| Formula | Symmetry | System | Method | Mean atomic volume [Å³/atom] |
|---|---|---|---|---|
| AuInGe₂O₆ | R3 | - | r2SCAN+rVV10 | 10.6 |
| Na₂PbGeSe₄ | Cm | +0.75% (010) biaxial strain | hybrid DFT (HSE06) | 25.8 |